At the GAM level, Cu substituting for Al in Ni3ZnAl2 (P4/mmm) (1 in 8) shows a ΔE_sub of 1.23 eV.
According to vdW-DF2, As_S (next to 3 Pt) in PtSn2S2Se4 (P3m1, trigonal) (site fraction 1/8) has a ΔE_sub of 0.42 eV.
At the PET-MAD-S 1.6 (machine-learned potential) level, Li_Pd (12-fold site) in InPd5Ge (P4/mmm, tetragonal) (site fraction 1/20) shows a ΔE_sub of -0.18 eV.
At the r²SCAN level, B_Be in HgBeS2 (P-4m2, tetragonal) (site fraction 1/8) shows a ΔE_sub of 3.39 eV.